DFT results

Calculations on CoPt$_{2}$Al$_{4}$ [P2/m, monoclinic] with PET-OMat-S (machine-learned potential) yield a Debye temperature derived from elastic moduli of 408.4 K.
Calculations on Co$_{3}$PdNi [Cmcm, orthorhombic] with GGA-PBEsol yield a longitudinal sound velocity v$_{l}$ (polycrystalline) of 5.788 km/s, a shear sound speed (polycrystalline) of 2.891 km/s and a Debye temperature derived from elastic moduli of 429.1 K.
With r2SCAN meta-GGA, we obtain for TiMo3 [Fm-3m] a unit cell dimension a of 6.290 Å.
With PBEsol+DMFT, we obtain for CoPt$_{4}$Ni$_{4}$ [I4/mmm, tetragonal] a largest long-lived d-shell local moment in the paramagnetic state of 1.346 μ_B, a max. instantaneous d moment of 1.806 μ_B and an effective mass enhancement of 2.196.
Calculations on the (001) surface of ScIrO4 [P21/c] (10.6 Å film) with MS-PBEl (remark: doubtful: it includes the strain energy of another functional's geometry) yield a surface formation energy of 1.15 J m⁻².
Calculations on PtCu$_{5}$Zn$_{6}$ [Immm, orthorhombic] with r2SCAN meta-GGA (remark: doubtful: it relaxed to a cell whose proportions differ from the given one's by over 8%) yield a min. optical phonon freq. at Γ (imag. as negative) of 70.05 cm-1.
With PET-OMat-S (machine-learned potential), we obtain for a (1 0 0) slab of Rh$_{2}$Cu$_{5}$ [C2/c, monoclinic] (thickness t = 11.4 Å) a surface formation energy of 1.72 J m⁻².
Calculations on a Fe atom occupying a Ni lattice site in Rh$_{2}$NiSn [Fm$\bar{3}$m, cubic] (1-in-8 replacement) with PET-OMat-S (machine-learned potential) yield a substitution energy E$_{sub}$ of -0.14 eV.
Calculations on TaSi3Ge4 [P-43m] with HSE06 hybrid DFT (remark: doubtful: it includes the strain energy of another functional's geometry) yield a formation energy per atom of 0.45 eV atom⁻¹.
Calculations on Sc$_{2}$Pt$_{10}$SbAs [I4/mmm, tetragonal] with DFT-LDA (remark: doubtful: it includes the strain energy of another functional's geometry) yield a formation energy per atom of -0.73 eV atom⁻¹.
With HSE06 hybrid DFT, we obtain for the (110) surface of Sc2RuZn2 [I4/mmm] (9.1 Å film) (remark: doubtful: it includes the strain energy of another functional's geometry) a surface formation energy of 1.48 J m⁻².
With PET-MAD-S 1.6 (machine-learned potential), we obtain for Ti3Nb2 [I4/mmm] an elastic stiffness constant C$_{11}$ of 102.7 GPa, an elastic stiffness constant C$_{12}$ of 133.4 GPa, an elastic stiffness constant C$_{13}$ of 88.81 GPa, an elastic stiffness constant C$_{33}$ of 153.1 GPa and an elastic stiffness constant C$_{44}$ of 13.22 GPa.
Calculations on Sc$_{4}$ZrCu$_{5}$ [P4/mmm, tetragonal] with GGA-PBEsol yield a bulk modulus of 103 GPa.
With GGA-PBEsol, we obtain for BeZnTe$_{2}$ [Cm, monoclinic] an atomic volume of 24.8 Å3/atom.
Calculations on PdNiSn [P2$_{1}$/m, monoclinic] with HSE06 hybrid DFT yield a density of electronic states g(E) within roughly 0.2 eV on either side of the Fermi level of 0.297 states/eV per atom.
With HSE06 hybrid DFT, we obtain for the neutral Sr vacancy in SrAg$_{2}$SeTe [P3m1, trigonal] (cell size N$_{atoms}$ = 30) a computed widest band gap in the vicinity of the Fermi level of 1.144 eV and a computed energy gap between occupied and unoccupied states of 0.000 eV.
Calculations on Cu substituting for Al (next to 6 Al and 8 Ru) in Ru2Al3 [I4/mmm] (1 in 15) with r2SCAN+rVV10 yield a density of electronic states g(E) within roughly 0.4 eV on either side of the Fermi level of 0.332 states/eV per atom.
Calculations on the (110) surface of Tl2Cu2SnSe4 [Fmm2] (12.0 Å film) with HSE06 hybrid DFT yield a mean nearest-neighbour (NN) spacing of 2.594 Å, a z$_{max}$ − z$_{min}$ of the slab's atomic positions of 11.09 Å and a shortest interatomic distance of 2.380 Å.
Calculations on a Co atom occupying a Ru lattice site (next to 7 Ru and 6 Si) in Ru$_{5}$Si$_{3}$ [Pbam, orthorhombic] (1-in-20 replacement) with HSE06 hybrid DFT yield a density of electronic states g(E) within roughly 0.4 eV on either side of the Fermi level of 0.400 states/eV per atom.
Calculations on a Na atom occupying a Ta lattice site in Ta$_{2}$GaC MAX phase (1-in-16 replacement) with PET-OMat-S (machine-learned potential) yield a substitution energy E$_{sub}$ of 2.79 eV.
With vdW-DF3-opt1, we obtain for the (001) surface of PdBiTe [P213] (10.0 Å film) an electron work function of 4.56 eV.
Calculations on the neutral W vacancy in Ti$_{3}$W [Cmcm, orthorhombic] (cell size N$_{atoms}$ = 32) with BEEF-vdW yield a density of electronic states g(E) within roughly 0.4 eV on either side of the Fermi level of 1.421 states/eV per atom.
Calculations on Ba2SnBi2 [Immm] with SevenNet-0 (machine-learned potential) yield a min. optical phonon freq. at Γ (imag. as negative) of 41.72 cm-1.
With r2SCAN meta-GGA, we obtain for a (1 0 0) slab of Au$_{4}$InSnSb$_{2}$ [I4/mmm, tetragonal] (thickness t = 14.1 Å) an electron work function of 4.50 eV.